Calculated properties

Zr$_3$S$_5$Te (P3m1), external pressure of 3 GPa / r²SCAN+D3(BJ) / N(E) within ~0.2 eV of E$_F$: 0.201 states/eV per atom
intermetallic TiCoNiAl (F$\bar{4}$3m) / PBEsol+SOC / N(E) within ~0.2 eV of E$_F$: 0.922 states/eV per atom / max. atomic spin moment m$_s$: 0.175 μB / largest single-atom μ$_{orb}$ (magnitude): 0.007 μB
Zr$_2$SnSe$_3$Te$_3$ (P3m1) / DFT-PBEsol (remark: doubtful) / N(E) within ~0.2 eV of E$_F$: 0.302 states/eV per atom
intermetallic LaAu$_4$Sn (P6/mmm) / DFT-PBEsol / N(E) within ~0.2 eV of E$_F$: 0.495 states/eV per atom / G$_{Hill}$: 14.30 GPa / Young's modulus (Voigt–Reuss–Hill average): 40.96 GPa / C11: 153.1 GPa / C12: 132.1 GPa / C13: 65.57 GPa
Y2NS (R3m) / BEEF-vdW / N(E) within ~0.2 eV of E$_F$: 0.478 states/eV per atom / average Fermi velocity: 3.535 10⁵ m/s
intermetallic MgRhPdZn (F$\bar{4}$3m) / r²SCAN-L / N(E) within ~0.2 eV of E$_F$: 0.307 states/eV per atom / average Fermi velocity: 6.581 10⁵ m/s
zirconium nickel copper silicide (ZrNiCuSi$_2$) (I$\bar{4}$m2), +1.2% strain applied along the [100] axis / DFT (LDA) / N(E) within ~0.2 eV of E$_F$: 0.282 states/eV per atom / energy difference ΔE with respect to the unstrained lattice: 1.202 meV per atom / uniaxial normal stress (compression negative): 2.484 GPa
Y$_2$Fe$_4$Si$_3$Ge (Amm2), (001) plane strained biaxially by -2.4% / HISS+SOC (remark: doubtful: the cells may be in different spin or electronic states, so their differences needn't come from the stated change) / N(E) within ~0.2 eV of E$_F$: 0.299 states/eV per atom
intermetallic Ba$_2$CoGa (R3m), +1% strain applied along the [11$\bar{2}$0] axis / MS-B86bl / N(E) within ~0.2 eV of E$_F$: 1.207 states/eV per atom / energy difference ΔE with respect to the unstrained lattice: -0.022 meV per atom / uniaxial normal stress (compression negative): 0.070 GPa
LaYMn$_2$Co$_2$P$_4$ (C222) / DFT (r2SCAN) / N(E) within ~0.2 eV of E$_F$: 0.511 states/eV per atom
GePbCSn (P$\bar{4}$m2) / DFT (r2SCAN) / N(E) within ~0.2 eV of E$_F$: 0.179 states/eV per atom
Sc2Ru3Sn (Cmmm) / OFR2 / N(E) within ~0.2 eV of E$_F$: 0.693 states/eV per atom
intermetallic Mg$_2$ScPd$_3$ (P4/mmm), +1.5% strain applied along the [110] axis / DFT (r2SCAN) / N(E) within ~0.2 eV of E$_F$: 0.446 states/eV per atom / energy difference ΔE with respect to the unstrained lattice: 1.662 meV per atom / uniaxial normal stress (compression negative): 1.790 GPa
intermetallic Cu$_3$Zn (P4/mmm) / SOGGA11 / N(E) within ~0.2 eV of E$_F$: 0.317 states/eV per atom / average Fermi velocity: 9.221 10⁵ m/s / isotropically averaged Drude plasma energy: 8.284 eV / bare in-plane plasma frequency ω$_p$,ab: 8.324 eV / unscreened plasma frequency along c: 8.205 eV / directionally averaged resistivity–mean free path product: 7.689 10⁻¹⁶ Ω m²
intermetallic Mg$_3$Cu$_2$In (P4/mmm), lattice fixed to that of Mg$_3$Au$_2$In / r²SCAN+SOC / N(E) within ~0.2 eV of E$_F$: 0.299 states/eV per atom
intermetallic MnGa (P2$_1$3), external pressure of 15 GPa / DFT (r2SCAN) / N(E) within ~0.2 eV of E$_F$: 0.466 states/eV per atom / spin polarization near the Fermi level: -25.24 % / max. atomic spin moment m$_s$: 3.099 μB
RhNiCuGa (F-43m) / hybrid DFT (HSE06) / N(E) within ~0.2 eV of E$_F$: 0.199 states/eV per atom / average Fermi velocity: 8.259 10⁵ m/s
intermetallic Au$_3$In$_4$ (Cmmm) / DFT (r2SCAN) / N(E) within ~0.2 eV of E$_F$: 0.340 states/eV per atom
intermetallic BaCaZn$_2$Ga$_2$ (P$\bar{3}$m1) / OFR2 / N(E) within ~0.2 eV of E$_F$: 0.422 states/eV per atom
calcium aluminum arsenide (Ca$_4$AlAs) (P4/mmm) / DFT (r2SCAN) / N(E) within ~0.2 eV of E$_F$: 0.389 states/eV per atom
indium silicide (In$_2$Si) (C2/m) / SOGGA11 / N(E) within ~0.2 eV of E$_F$: 0.413 states/eV per atom
barium strontium zinc silicide (BaSrZnSi) (R3m) / DFT (r2SCAN) / N(E) within ~0.2 eV of E$_F$: 0.415 states/eV per atom / average Fermi velocity: 2.652 10⁵ m/s
chromium boride (CrB$_4$) (Immm), ε = +1.6% along [100], all other strain components zero / DFT-PBEsol / N(E) within ~0.2 eV of E$_F$: 0.118 states/eV per atom / energy difference ΔE with respect to the unstrained lattice: 2.797 meV per atom / uniaxial normal stress (compression negative): 7.499 GPa
intermetallic YTaAl (P4/nmm) / r²SCAN+SOC / N(E) within ~0.2 eV of E$_F$: 0.606 states/eV per atom